compound	space group	case	method	K$_0$ [GPa]
MgAs$_2$	I4$_1$22, No. 98	-	HSE06	42
B4SbAsP2	Pm	1 + 1 superlattice	PET-OMat-S (machine-learned potential)	131
ordered Hf$_{0.5}$Zr$_{0.5}$NiCuAl	P$\bar{3}$m1, No. 164	(2+2) SL	PET-OMat-S (machine-learned potential)	135
Eu$_2$HFCl$_2$	P$\bar{4}$m2, No. 115	(1+1) SL	SevenNet-0 (machine-learned potential)	45
Fe6RuIr	P-3m1	2 + 2 superlattice	SevenNet-0 (machine-learned potential)	146
TiSnS$_4$	Imma, No. 74	(1+1) SL	PET-OMat-S (machine-learned potential)	40
SrPt$_2$Ge	R$\bar{3}$m, No. 166	-	PET-OMat-S (machine-learned potential)	77
ordered InSb$_{0.5}$As$_{0.5}$	P4/mmm, No. 123	(1+1) SL	MACE-MPA-0 (machine-learned potential)	52
MgTaPtAu	P4mm, No. 99	(1+1) SL	PBEsol	157
YInN	P3m1, No. 156	(2+2) SL	PET-OMat-S (machine-learned potential)	84
ordered Ba$_{0.5}$Ca$_{0.5}$Se$_{0.5}$Te$_{0.5}$	P2$_1$/m, No. 11	-	PET-OMAD-S (machine-learned potential)	38
TiNbPt$_2$Si$_2$	P2$_1$/c, No. 14	(2+2) SL	PET-OMat-S (machine-learned potential)	202
Ba$_4$PbP	P4/mmm, No. 123	-	HSE06	25
SrMgCoGa$_2$	P4/mmm, No. 123	-	PBEsol	66
LaYNi$_2$Au	Amm2, No. 38	(1+1) SL	PET-OMat-S (machine-learned potential)	78
InIr$_5$	P$\bar{3}$m1, No. 164	-	MACE-MPA-0 (machine-learned potential)	297
Hf$_2$ZrTaW$_4$Si$_4$	Amm2, No. 38	(1+1) SL	PET-OMat-S (machine-learned potential)	202
ordered Ba$_{0.5}$Sr$_{0.5}$Pb$_2$	P2/m, No. 10	(1+1) SL	PBEsol	34
Bi2Se2ICl	P3m1	2 + 2 superlattice	r2SCAN+D3(BJ)	23
ordered Cs$_{0.5}$K$_{0.5}$BaSb	P$\bar{6}$m2, No. 187	(2+2) SL	PBEsol	24
ordered IrRh$_2$Al$_{1.5}$Ga$_{1.5}$	Pmmm, No. 47	(1+1) SL	PET-OMat-S (machine-learned potential)	194
VIr2	C2/m	-	PET-OMAD-S (machine-learned potential)	310
ordered VCuAl$_{0.5}$In$_{0.5}$	P4/nmm, No. 129	(2+2) SL	PET-OMat-S (machine-learned potential)	126
ordered Mn$_2$CoSn$_{0.5}$Si$_{0.5}$	P$\bar{4}$m2, No. 115	(1+1) SL	MACE-MPA-0 (machine-learned potential)	128
Hg2Cd2S2TeSe	R3m	1 + 1 superlattice	MACE-MPA-0 (machine-learned potential)	40
Y2Si3Ge3	C2/m	2 + 2 superlattice	PET-OMAD-S (machine-learned potential)	86
Zr$_2$PdAuGa$_2$	P$\bar{3}$m1, No. 164	(2+2) SL	PBEsol	140
VFe2NiPt	P2/m	1 + 1 superlattice	MACE-MPA-0 (machine-learned potential)	178
In3Ga3As2Sb4	C222	1 + 1 superlattice	PBEsol	62
Sr3Ca3Sn2O	P3m1	1 + 1 superlattice	PBEsol	35
ordered Mo$_{0.5}$W$_{0.5}$IrCo$_2$	Cm, No. 8	(2+2) SL	MACE-MPA-0 (machine-learned potential)	286
NaCuMnTe2	P3m1	-	PBEsol	34